{"compound": "TiV3Mn4 intermetallic", "space_group": "No. 47", "method": "DFT-r2SCAN", "nearest neighbours (V–Mn) [Å]": 2.54, "nearest neighbours (Ti–Mn) [Å]": 2.57}